First-principles data

ZrNb2CN2 (Immm, #71), on the lattice of TaNb2CN2 by DFT (PBE) → calculated band gap 0.00 eV
MgCdZn2S4 (P3m1), -1.5% uniaxial strain along [11-20] by PBE0@PBE → calculated band gap 3.27 eV